DFT results

an isolated pair of neutral V and Ir atoms, lowest electronic state found, head-on collision, by centre-of-mass energy by scalar-relativistic MP2 (remark: not checked against measurements; lacks spin-orbit coupling, which matters here; far from CCSD(T), as second order isn't enough) -> r<sub>min</sub>(E = 1 eV) 1.488 Å, r<sub>min</sub>(E = 3 eV) 1.457 Å, r<sub>min</sub>(E = 10 eV) 1.379 Å, r<sub>min</sub>(E = 30 eV) 1.248 Å
an isolated pair of neutral H and Ti atoms, lowest electronic state found, head-on collision, by centre-of-mass energy by scalar-relativistic PBE0 (remark: not checked against measurements) -> r<sub>min</sub>(E = 1000 eV) 0.1412 Å, r<sub>min</sub>(E = 3000 eV) 0.0678 Å
isolated neutral Ne–Ne atom pair, head-on approach along the lowest potential curve found, at the stated c.m. energy by scalar-relativistic ωB97M-V (remark: the same calculation in r2SCAN missed its lab check on noble gases' repulsion below 80 eV) -> r<sub>min</sub>(E = 1000 eV) 0.3079 Å, r<sub>min</sub>(E = 3000 eV) 0.1763 Å
isolated Tc⁰–Ba⁰ atom pair, head-on approach along the lowest potential curve found, at the stated c.m. energy by scalar-relativistic r2SCAN (remark: not checked against measurements) -> r<sub>min</sub>(E = 300 eV) 0.973 Å, r<sub>min</sub>(E = 1000 eV) 0.715 Å, r<sub>min</sub>(E = 3000 eV) 0.516 Å
isolated Ni⁰–Ge⁰ atom pair, head-on approach along the lowest potential curve found, at the stated c.m. energy by scalar-relativistic MP2 (remark: not checked against measurements; far from CCSD(T), as second order isn't enough) -> r<sub>min</sub>(E = 1 eV) 1.525 Å, r<sub>min</sub>(E = 3 eV) 1.482 Å, r<sub>min</sub>(E = 10 eV) 1.373 Å, r<sub>min</sub>(E = 30 eV) 1.209 Å
an isolated pair of neutral F and Si atoms, lowest electronic state found, head-on collision, by centre-of-mass energy by scalar-relativistic MP2 (remark: not checked against measurements) -> r<sub>min</sub>(E = 1000 eV) 0.3296 Å, r<sub>min</sub>(E = 3000 eV) 0.1987 Å
an isolated pair of neutral Al and La atoms, lowest electronic state found, head-on collision, by centre-of-mass energy by scalar-relativistic PBE0 (remark: not checked against measurements) -> r<sub>min</sub>(E = 1 eV) 2.050 Å, r<sub>min</sub>(E = 3 eV) 1.910 Å, r<sub>min</sub>(E = 10 eV) 1.675 Å, r<sub>min</sub>(E = 30 eV) 1.415 Å, r<sub>min</sub>(E = 100 eV) 1.088 Å, r<sub>min</sub>(E = 300 eV) 0.794 Å
isolated V⁰–Mn⁰ atom pair, head-on approach along the lowest potential curve found, at the stated c.m. energy by scalar-relativistic MP2 (remark: not checked against measurements) -> r<sub>min</sub>(E = 100 eV) 0.864 Å, r<sub>min</sub>(E = 300 eV) 0.685 Å, r<sub>min</sub>(E = 1000 eV) 0.507 Å, r<sub>min</sub>(E = 3000 eV) 0.3415 Å